First-principles data

SrBi2ZrO6 [R3, rhombohedral], neutral Sr vacancy, 40-site supercell by HSE06 → calculated largest energy gap near the Fermi level 3.203 eV, calculated gap between the highest occupied and lowest unoccupied levels 3.203 eV
PbZr3O7 [P2_1/m, monoclinic], P atom occupying an O lattice site (site 6 of 7), 1 out of 28 by DD-RSH-CAM (remark: doubtful) → calculated largest energy gap near the Fermi level 2.599 eV
SO3 [P21/c], Fe substituting for S, 1 in 8 by HISS (remark: doubtful) → calculated largest energy gap near the Fermi level 4.036 eV
Zn2SnSiAs4 [I-4, tetragonal], Ge atom occupying a Si lattice site, 1 out of 4 by DD-RSH-CAM → calculated largest energy gap near the Fermi level 1.148 eV, calculated gap between the highest occupied and lowest unoccupied levels 1.148 eV